Calculated properties

Nb2MgCa3N6 in P1, No. 1 was studied in SevenNet-0 (machine-learned potential), where its atomic volume equals 15.0 Å3/atom. The neutral point defect Se_{S} (site 2 of 2) in Cd6S2SeTe3 in Cm, No. 8 (vs. pure elements, 36 atoms/cell) was studied in MACE-MPA-0 (machine-learned potential), where its defect formation enthalpy ΔH_f equals -0.09 eV. Within TASK, hexagonal NiSrO3 in P63/mmc, No. 194 is found to have an orientationally averaged effective hole mass (harmonic average) of 3.641 m₀. The point defect Sb_{Te} in Hf3S5Te in P3m1, No. 156 (1-in-4 replacement) was studied in HISS, where its electronic DOS in a window of about ±0.4 eV centered on the Fermi energy equals 0.124 states/eV per atom. Within DFT-HSE06, the neutral point defect I_{Br} in KIBr2 in R-3m, No. 166 (vs. pure elements, 28 atoms/cell) (remark: doubtful: it includes the strain energy of another functional's geometry) is found to have a defect formation enthalpy ΔH_f of 0.35 eV. Within optB86b-vdW, a nanosheet of Hf2PSe2 in R-3m, No. 166 (number of layers: 2) (remark: doubtful) is found to have a WF of 5.25 eV. The neutral point defect H_{i} in NbSc6O12 in R-3, No. 148 (vs. pure elements, 38 atoms/cell) was studied in DFT-PBEsol, where its defect formation enthalpy ΔH_f equals -2.20 eV. The point defect Se_{P} in Al4InPAs4 in Cm, No. 8 (1-in-5 replacement) was studied in PET-OMat-S (machine-learned potential), where its energy of substitution equals -0.15 eV. In experiments on bulk Ta2O5 (phase not stated), the band gap is 3.9 eV. The (001) face of B-Ta2O5 in C2/c, No. 15 (13.4 Å thick film) was studied in DFT-HSE06, where its theoretical band gap E_g equals 4.08 eV. Within DFT-PBEsol, Hf8Si in I4/mmm, No. 139 (remark: without LO-TO splitting) is found to have a highest phonon wavenumber at q = 0 (without LO–TO splitting) of 241 cm^-1. Within DFT-PBEsol, the point defect Cd_{Mn} in FeMnBaAs2 in I-4m2, No. 119 (1-in-5 replacement) (remark: doubtful) is found to have an electronic DOS in a window of about ±0.4 eV centered on the Fermi energy of 0.786 states/eV per atom, a spin polarization ratio near the Fermi energy of -12.84 %, a total magnetization of the cell of 12.93 μB and a highest spin moment of any atom of 2.101 μB. Within PET-MAD-S 1.6 (machine-learned potential), Ca3WN3 in P63/m is found to have an E_form of -1.09 eV atom⁻¹.